DFT results

We ran LDA on a free-standing 2D crystal of ordered In₀.₅Ga₀.₅S (remark: doubtful) and found that its EA is 4.95 eV.
When a free-standing 2D crystal of monoclinic BiSbGa₂Te₆ (No. 6) (2 layers) is calculated with PBE+D3(BJ) (remark: doubtful), the EA is 4.45 eV.